First-principles data

GGA-PBE run on MgScO(BO3) (Cm) finished: net magnetic moment = 0.00 μB per atom
r²SCAN+rVV10 run on La2GdO4Br (P4/mmm) finished: volume = 18.8 Å³ per atom